1. bare (0001) face of ruthenium, (cyclopentadienyl)tris(dimethylamido)hafnium adsorbed on a full inhibitor layer of 2,2,6,6-tetramethyl-3,5-heptanedione (enol) (bound by Hthd → C11H19O2* + ½ H2; 1.9 per nm²), less one molecule per cell,, in-plane cell area 1.57 nm²: transition-state theory on optB88-vdW//r2SCAN+rVV10 (remark: not checked against measurements; with estimated vibrations) Arrhenius activation energy of molecular desorption at 250 °C 2.17 eV, 150 °C rate constant for desorption as the intact molecule, as log10(k/s⁻¹) -2.0, 250 °C rate constant for desorption as the intact molecule, as log10(k/s⁻¹) 3.0, 350 °C rate constant for desorption as the intact molecule, as log10(k/s⁻¹) 6.3
2. low-cristobalite SiO<sub>2</sub> (101) facet terminated by single silanols at 4.9/nm², C atom (in C3H9AlNO; bonded to H, O and 2 C) of the adsorbed product of the step O-AlMe(OiPr)* + NH3 → O-Al(NH2)(OiPr)* + CH4 (earlier: AlMe2(OiPr) monomer binds at O-H and loses Me as CH4), θ = 0.61 nm⁻²: PBEsol ΔSCF on r2SCAN+rVV10 geometries (remark: its lab check passed, but had no case like this; the product may have lower forms) BE(C 1s) relative to E<sub>vac</sub> of the surface prior to adsorption (single-line experimental calibration) 291.98 eV
3. AlH2Cl adsorbed on Cu(111): rev-vdW-DF2 closest Al(ads)–Cu(surf) contact 2.45 Å, closest H(ads)–Cu(surf) contact 1.64 Å, adsorbate Al–Cl bond length 2.10 Å, adsorbate Al–H bond length 1.76 Å
4. monoclinic HfO<sub>2</sub>, Se substituting for O (Se<sub>O</sub>), lowest-energy configuration for each charge state: DD-r2SCAN (remark: not checked against measurements) V<sub>rel</sub> (q = +2, E<sub>F</sub> = VBM) 8.5 Å³, relaxation volume of the defect with charge +2, electron chemical potential at the CBM 11.0 Å³, dE_f/dε_∥ ((001) biaxial strain, tension positive, charge state +2, E<sub>F</sub> = E<sub>VBM</sub>) -268 meV/%, ∂E<sub>form</sub>/∂ε for [100] uniaxial loading with free lateral relaxation, tensile strain positive, charge +2, Fermi energy at the VBM -27 meV/%
5. 2H-MoTe<sub>2</sub>, Zn interstitial (Zn<sub>i</sub>), μ<sub>i</sub> = μ<sub>i</sub>(pure element) for every species: r2SCAN+rVV10 with HSE06 band edges (remark: a lower state may be missing; not checked against measurements) defect formation energy E^f for a mid-gap Fermi level 1.34 eV, most stable charge state with the Fermi level at midgap 1 e
6. amorphous InGaZnO<sub>4</sub> bearing 6.9 OH groups per square nanometer, N atom (bonded to 2 C and Hf; one of 2 alike) of intact adsorbed HfCp(NMe2)3, θ = 0.86 nm⁻²: r2SCAN ΔSCF on r2SCAN+rVV10 geometries (remark: its lab check passed, but had no case like this; one small patch, and a learned potential made the glass; the surface is metastable, as it has a lower form) BE(N 1s) relative to E<sub>vac</sub> of the surface prior to adsorption (single-line experimental calibration) 402.57 eV
7. Re on Mo's site beside O on S's site in free-standing monolayer 2H-MoS2: dielectric-dependent range-separated hybrid r2SCAN (remark: a charge is only barely stable) stable charge state at midgap Fermi level 1 e, highest thermodynamically stable charge state 1 e, most negative stable charge state -1 e
8. gaseous AsO2(OH)⁻, doublet, anion of: hydroxodioxoarsenic: ωB97X-D3(BJ) energy of zero-point vibrations 0.521 eV, lowest harmonic frequency 254 cm^-1, ω<sub>max</sub> (harmonic) 3838 cm^-1